Simulation summary

- Ti<sub>4</sub>IrRh (101) in P4/mmm, 5.8-Å-thick slab: HSEsol+SOC vacuum work function 3.3 eV
- VWMoRu (110) in F-43m, 6.5-Å-thick slab: DFT (r2SCAN) vacuum work function 4.7 eV
- VMoSi (10-10) in P-62m, 23.0-Å-thick slab: DFT-PBEsol vacuum work function 4.7 eV
- Hf<sub>3</sub>Te<sub>2</sub> in I4/mmm, free-standing 2D crystal, 3 ML: r2SCAN+D3(BJ) vacuum work function 4.0 eV
- TiVWMn in F-43m, (110) surface, 10.6 Å film: OFR2 vacuum work function 4.6 eV
- Mn2AuC in R-3m, (11-20) surface, 8.6 Å film: BEEF-vdW vacuum work function 4.5 eV
- TiPtAu, (001) film, about 8 Å thick (on the ordered crystal's own axes), with Ag for the outermost Au: DFT-PBEsol vacuum work function 4.6 eV
- HfNbCoSi<sub>2</sub> (010) in C2/m, 3.8-Å-thick slab: DFT-PBEsol vacuum work function 4.5 eV
- Y<sub>5</sub>SnSe<sub>4</sub> (100) in I4/m, 13.7-Å-thick slab: DFT (r2SCAN) vacuum work function 2.8 eV
- SrRh<sub>2</sub>B<sub>2</sub> (010) in Fddd, 7.0-Å-thick slab: hybrid DFT (HSE06) vacuum work function 3.8 eV
- MnPd<sub>4</sub> (001) in I4/m, 3.9-Å-thick slab: HLE17 (remark: not the ground state) vacuum work function 5.1 eV
- CaPt<sub>3</sub>P (100) in I4mm, 4.0-Å-thick slab: r2SCAN+SOC vacuum work function 3.8 eV